{"compound": "CoPd2Pt8", "space_group": "C2/m", "method": "r²SCAN + SOC", "MAE density [MJ/m³]": 1.10, "E_MCA [meV per magnetic atom]": 1.1, "anisotropy field Ba [T]": 8.5, "κ (magnetic hardness)": 3.59, "theoretical maximum energy product [kJ/m³]": 21}
{"compound": "V3Mn2Al", "space_group": "P4mm", "method": "r²SCAN + SOC", "MAE density [MJ/m³]": -0.016, "E_MCA [meV per magnetic atom]": -0.0016}
{"compound": "FeAgGa", "space_group": "P4/nmm", "method": "r²SCAN + SOC", "MAE density [MJ/m³]": 0.14, "E_MCA [meV per magnetic atom]": 0.038, "anisotropy field Ba [T]": 0.54, "κ (magnetic hardness)": 0.64, "theoretical maximum energy product [kJ/m³]": 85}
{"compound": "NiPt3Al", "space_group": "Cmcm", "method": "r²SCAN + SOC", "MAE density [MJ/m³]": 0.70, "E_MCA [meV per magnetic atom]": 0.31, "anisotropy field Ba [T]": 8.6, "κ (magnetic hardness)": 4.58, "theoretical maximum energy product [kJ/m³]": 8}
{"compound": "Co2Ni7Pt2", "space_group": "C2/m", "method": "r²SCAN + SOC", "MAE density [MJ/m³]": 0.35, "E_MCA [meV per magnetic atom]": 0.030, "anisotropy field Ba [T]": 0.97, "κ (magnetic hardness)": 0.74, "theoretical maximum energy product [kJ/m³]": 159}
{"compound": "GdTeCl", "space_group": "P4/nmm", "method": "r²SCAN + SOC", "MAE density [MJ/m³]": 0.92, "E_MCA [meV per magnetic atom]": 0.44}
{"compound": "TaCrPt6", "space_group": "P4/mmm", "method": "r²SCAN + SOC", "MAE density [MJ/m³]": 0.18, "E_MCA [meV per magnetic atom]": 0.13}
{"compound": "Mn3Al", "space_group": "I4/mmm", "method": "r²SCAN + SOC", "MAE density [MJ/m³]": 1.26, "E_MCA [meV per magnetic atom]": 0.14, "anisotropy field Ba [T]": 7.2, "κ (magnetic hardness)": 2.87, "theoretical maximum energy product [kJ/m³]": 38}
{"compound": "Mn3Ge", "space_group": "Pm-3n", "method": "r²SCAN + SOC", "MAE density [MJ/m³]": -0.95, "E_MCA [meV per magnetic atom]": -0.11, "lab value": "Mn3Ge (D0_22, I4/mmm): magnetic anisotropy constant 0.91 MJ/m³ (298 K)"}
{"compound": "Zr4CoZn3", "space_group": "P4/mmm", "method": "r²SCAN + SOC", "MAE density [MJ/m³]": 0.087, "E_MCA [meV per magnetic atom]": 0.078}
{"compound": "WFePt4", "space_group": "P4/mmm", "method": "r²SCAN + SOC", "MAE density [MJ/m³]": 2.44, "E_MCA [meV per magnetic atom]": 1.4}
{"compound": "VAlAsO", "space_group": "P4/nmm", "method": "r²SCAN + SOC", "MAE density [MJ/m³]": -0.17}
{"compound": "MnFeAlSi", "space_group": "I-4m2", "method": "r²SCAN + SOC", "MAE density [MJ/m³]": -0.67, "E_MCA [meV per magnetic atom]": -0.10}
{"compound": "NiRh2Ir2", "space_group": "Immm", "method": "r²SCAN + SOC", "MAE density [MJ/m³]": 0.14, "E_MCA [meV per magnetic atom]": 0.058, "spin-only saturation magnetization μ₀M_s [T]": 0.10}
{"compound": "FeRhIr6", "space_group": "P4/mmm", "method": "r²SCAN + SOC", "MAE density [MJ/m³]": 0.22, "E_MCA [meV per magnetic atom]": 0.16}
{"compound": "KVCl2F2", "space_group": "Cmmm", "method": "r²SCAN + SOC", "MAE density [MJ/m³]": 0.054, "E_MCA [meV per magnetic atom]": 0.041}
{"compound": "Hägg carbide (Fe5C2)", "method": "r²SCAN + SOC", "MAE density [MJ/m³]": 0.0018, "E_MCA [meV per magnetic atom]": 0.0001}
{"compound": "Eu(NH3)2Br2", "space_group": "C2/m", "method": "r²SCAN + SOC", "MAE density [MJ/m³]": 0.31, "E_MCA [meV per magnetic atom]": 0.35}
{"compound": "CrMn2Pt9", "space_group": "P4/mmm", "method": "r²SCAN + SOC", "MAE density [MJ/m³]": -5.50, "E_MCA [meV per magnetic atom]": -2.0}
{"compound": "ScTiAg4", "space_group": "P4/mmm", "method": "r²SCAN + SOC", "MAE density [MJ/m³]": -0.046, "E_MCA [meV per magnetic atom]": -0.030}
{"compound": "VFe6Si", "space_group": "P4/mmm", "method": "r²SCAN + SOC", "MAE density [MJ/m³]": -0.31, "E_MCA [meV per magnetic atom]": -0.025}
{"compound": "NiSe", "space_group": "R3m", "method": "r²SCAN + SOC", "MAE density [MJ/m³]": -0.48, "E_MCA [meV per magnetic atom]": -0.097}
{"compound": "Ni3Rh4Si", "space_group": "I4/mmm", "method": "r²SCAN + SOC", "MAE density [MJ/m³]": 0.15, "E_MCA [meV per magnetic atom]": 0.030, "anisotropy field Ba [T]": 1.5, "κ (magnetic hardness)": 1.71, "theoretical maximum energy product [kJ/m³]": 12}
{"compound": "Sc6Fe2Ag", "space_group": "Immm", "method": "r²SCAN + SOC", "MAE density [MJ/m³]": 0.0058, "E_MCA [meV per magnetic atom]": 0.0033}
{"compound": "Fe6Pd12Cu", "space_group": "R-3", "method": "r²SCAN + SOC", "MAE density [MJ/m³]": -0.23, "E_MCA [meV per magnetic atom]": -0.064}
{"compound": "LaCo2Ga2B", "space_group": "P4/mmm", "method": "r²SCAN + SOC", "MAE density [MJ/m³]": -0.15, "E_MCA [meV per magnetic atom]": -0.041}
{"compound": "Sc6Co2Ru", "space_group": "Immm", "method": "r²SCAN + SOC", "MAE density [MJ/m³]": 0.044, "E_MCA [meV per magnetic atom]": 0.023}
{"compound": "VFe3Pt12", "space_group": "P4/mmm", "method": "r²SCAN + SOC", "MAE density [MJ/m³]": 0.80, "E_MCA [meV per magnetic atom]": 0.29, "anisotropy field Ba [T]": 6.8, "κ (magnetic hardness)": 3.38, "theoretical maximum energy product [kJ/m³]": 18}
{"compound": "Mo2Fe", "space_group": "I4/mcm", "method": "r²SCAN + SOC", "MAE density [MJ/m³]": -0.037, "E_MCA [meV per magnetic atom]": -0.0097}
{"compound": "V4CoIr5", "space_group": "P4/mmm", "method": "r²SCAN + SOC", "MAE density [MJ/m³]": 0.57, "E_MCA [meV per magnetic atom]": 0.48, "anisotropy field Ba [T]": 6.5, "κ (magnetic hardness)": 3.83, "theoretical maximum energy product [kJ/m³]": 10}
{"compound": "Co5Pt", "space_group": "P4/mmm", "method": "r²SCAN + SOC", "MAE density [MJ/m³]": -0.65, "E_MCA [meV per magnetic atom]": -0.057}
{"compound": "FeNi9Sb2", "space_group": "P4/mmm", "method": "r²SCAN + SOC", "MAE density [MJ/m³]": -0.38, "E_MCA [meV per magnetic atom]": -0.057}